Simulation summary

RPBE//rev-vdW-DF2 gives the reaction NiCp2* → Ni(cyclo[CCHCHCHCH])(Cp)* + H* on Ni/Si-terminated NiSi(111) precovered with 2.6 N(CH3)2 per nm² (1.54 nm² cell) an energy of the transition state less that on the clean surface, both relative to the gas of 1.11 eV.
r²SCAN+rVV10 gives layered hexagonal (held flat) GaN with Li on 16.7% of the cation sites and Nb on 16.7% of the cation sites (stress-free, one quasi-random Ga32Li8Nb8N48 cell) a mean Bader charge of Ga of 1.69 e, a mean Bader charge of Li of 0.88 e, a mean Bader charge of Nb of 2.37 e and a mean Bader charge of N of -1.67 e.
LC-ωPBE-D3(BJ)/SMD//B3LYP-D4 gives the cleavage of the Si–N bond of the silicon nitride cluster model Si(OH)$_{3}$-NHSiH$_{3}$ by H$_{3}$PO$_{4}$ in aqueous solution (+1 explicit H2O, [etchant] = 1 M, associative route) (remark: this method missed its lab check; ωB97M-V's Si-N barriers are far below those from measured etch rates) a Gibbs energy barrier at 25 °C (largest rise from the reactants or any minimum reached first) of 34.8 kJ/mol and a log10 of the Eyring rate per bond in s⁻¹ (25 °C, 1 mol/L of etchant) of 6.7.
DFT-r2SCAN gives a Ga atom (bonded to 4 O; 3.74 Å from the defect) at an O vacancy with one H 2.4 Å away (charge -1; as H on metal; the missing O was bonded to 4 Zn; the metals nearest to the vacant site are Zn at 1.6 Å, Zn at 1.6 Å, Zn at 1.8 Å, Zn at 2.3 Å and Zn at 3.2 Å) in a-GaZnO (Ga:Zn = 1:5) (remark: not checked against measurements; a learned potential made the glass; the structure isn't a minimum in HSE06; it may ionize in a larger cell; metals trap two of the electrons, and in HSE06 such forms are almost never as stable as charge +1; without the cell's charged background, about 0.2 eV higher per unit of positive charge; with the core hole its sign may differ) an initial-state Ga 1s binding-energy shift (relative to its element's mean in the defect-free film) of -0.16 eV and an initial-state Ga 1s binding-energy shift (relative to the same atom without the defect) of 0.10 eV.
PBEsol on r²SCAN geometries predicts that an added Ge atom in a-ZrO$_{2}$ (charge state 0, averaged over the lowest-energy site in each cell) (remark: not checked against measurements; a learned potential made the glass; charge or spin leaves the guest in some cells) has a solution energy (against bulk Ge) of 1.94 eV and a solution energy (against a free Ge atom) of -2.21 eV.
r²SCAN+rVV10//rev-vdW-DF2 predicts that *CH$_{3}$CH$_{2}$OH → *CH$_{2}$CH$_{2}$OH + *H on Ru(0001) predosed with oxygen to 9.8 atoms nm⁻² (in-plane cell area 1.02 nm²) (remark: the same calculation in rev-vdW-DF2 missed its lab check on clean surfaces' barriers) has an activation barrier from the adsorbed reactant of 0.96 eV, a reverse activation barrier from the separately adsorbed products of 0.38 eV and an energy of the transition state less that on the clean surface, both relative to the gas of -0.01 eV.
r²SCAN-D4/SMD//B3LYP-D4 with no outer waters gives the aqueous conversion of [V(C6H4O2)(H2O)4]⁺ (octahedral, triplet, ligand bound by 2 phenolic O) to [V(C6H5O2)(OH)(H2O)3]⁺ (octahedral, triplet, ligand bound by 1 phenolic O and 1 phenolic OH, protonated at coordinated phenolic O) (balanced by liquid water; ligand, in any protonation state: catecholate) (remark: not checked against measurements) a standard Gibbs energy change at 25 °C of 18.8 kJ/mol.
r²SCAN on r²SCAN+rVV10 geometries gives a freestanding (110)-oriented cubic Fm-3m ZrO$_{2}$ thin film with a thickness of 8 cation layers (H$_{2}$O coverage of 3 per 36 Å² on each side) (remark: not checked against measurements; the film left that phase as it relaxed, and what it became depends on the search; some molecules are loosely bound and turn easily; sensitive to the arrangement of H) a magnitude of the difference between its faces' vacuum levels of 1.26 eV.